Computed values

RhNi3Cu4 [I4/mmm], external pressure of 15 GPa by PBEsol => average DOS within approximately ±0.2 eV of the Fermi level 1.419 states/eV per atom, near-E_F spin polarization -31.55 %, maximum local spin moment 0.343 μ_B
CaCoRh4P2 [Immm] by r2SCAN => average DOS within approximately ±0.2 eV of the Fermi level 0.544 states/eV per atom
TaTcIrIn [P42/mmc] by HSE06 => average DOS within approximately ±0.2 eV of the Fermi level 0.065 states/eV per atom
K4Au4SnGe [C2], on the lattice of K4Au4SnPb by r2SCAN => average DOS within approximately ±0.2 eV of the Fermi level 0.241 states/eV per atom
WSi [P2_13] by OFR2 => average DOS within approximately ±0.2 eV of the Fermi level 0.569 states/eV per atom
Zr5NiZn4 [P4/mmm], -0.8% biaxial strain in the (001) plane by PBEsol (remark: doubtful: the average over energy may be far from the value at the Fermi level itself, and can even change the other way) => average DOS within approximately ±0.2 eV of the Fermi level 0.727 states/eV per atom
1T-molybdenum(IV) sulfide, external pressure of 1 GPa by LDA => average DOS within approximately ±0.2 eV of the Fermi level 0.424 states/eV per atom, Fermi-surface average of v_F 3.890 10⁵ m/s
HfAuZn4 [P6/mmm] by r2SCAN => average DOS within approximately ±0.2 eV of the Fermi level 0.334 states/eV per atom
Be5Fe [F-43m] by PBEsol => average DOS within approximately ±0.2 eV of the Fermi level 0.539 states/eV per atom, near-E_F spin polarization -55.96 %, maximum local spin moment 1.281 μ_B, MCA energy (positive for easy-axis anisotropy) 0.000 meV atom⁻¹, E_MCA/V (easy axis positive) 0.000 MJ/m³, orbital moment m_orb of the most strongly magnetic element 0.098 μ_B
Y5N [R-3m] by r²SCAN+D3(BJ)-ATM => average DOS within approximately ±0.2 eV of the Fermi level 0.987 states/eV per atom
Zr3Cu [Pm-3m] by LDA => average DOS within approximately ±0.2 eV of the Fermi level 1.270 states/eV per atom, Fermi-surface average of v_F 2.870 10⁵ m/s
FeZnPb2O6 [R3], using the FeZnSn2O6 cell parameters by PBEsol => average DOS within approximately ±0.2 eV of the Fermi level 0.408 states/eV per atom, near-E_F spin polarization -37.63 %, maximum local spin moment 1.655 μ_B
CrRu2Ir6 [C2/m], (001) in-plane biaxial strain of +1.6%, no out-of-plane cell relaxation by r²SCAN-L => average DOS within approximately ±0.2 eV of the Fermi level 0.994 states/eV per atom
PbSnBi2 [Fm-3m] by HLE17 => average DOS within approximately ±0.2 eV of the Fermi level 0.727 states/eV per atom, Fermi-surface average of v_F 9.192 10⁵ m/s
TiV4W [F-43m] by PBEsol => average DOS within approximately ±0.2 eV of the Fermi level 1.533 states/eV per atom, shear modulus (VRH average) 43.87 GPa, VRH Young's modulus 122.9 GPa, C11 280.9 GPa, C12 169.2 GPa, C44 37.30 GPa
Ca2MoRuO6 [C2/m] by PBEsol => average DOS within approximately ±0.2 eV of the Fermi level 0.573 states/eV per atom
ordered Sn0.5Ge0.5 [Amm2] by PBEsol => average DOS within approximately ±0.2 eV of the Fermi level 0.385 states/eV per atom
EuSrTi2O6 [I-42m], external pressure of 2 GPa by r2SCAN => average DOS within approximately ±0.2 eV of the Fermi level 0.702 states/eV per atom, near-E_F spin polarization 83.02 %, maximum local spin moment 6.379 μ_B
Rh5PtNi4 [P3m1], uniaxial [0001] strain of -1.2% by HSE12 (remark: doubtful: the cells may be in different spin or electronic states, so their differences needn't come from the stated change) => average DOS within approximately ±0.2 eV of the Fermi level 0.294 states/eV per atom, near-E_F spin polarization -7.62 %, maximum local spin moment 1.552 μ_B
Ti2Co2Ag [P4/mbm] by PBEsol => average DOS within approximately ±0.2 eV of the Fermi level 0.664 states/eV per atom, shear modulus (VRH average) 73.16 GPa, VRH Young's modulus 192.3 GPa, C11 264.7 GPa, C12 145.2 GPa, C13 107.3 GPa
BaIr2B2 [I4/mmm] by HSEsol => average DOS within approximately ±0.2 eV of the Fermi level 0.164 states/eV per atom
Cu2SnTe3 [Imm2], external pressure of 2 GPa by r²SCAN+D3(BJ) => average DOS within approximately ±0.2 eV of the Fermi level 0.074 states/eV per atom
TaPt5 [P4/mmm] by PBEsol+SOC => average DOS within approximately ±0.2 eV of the Fermi level 1.132 states/eV per atom
AuSi4Sb2 [C2/m], (001) in-plane biaxial strain of +2%, no out-of-plane cell relaxation by LDA => average DOS within approximately ±0.2 eV of the Fermi level 0.388 states/eV per atom, strain-induced change in total energy 9.700 meV atom⁻¹, average in-plane normal stress (+ tensile, − compressive) 3.509 GPa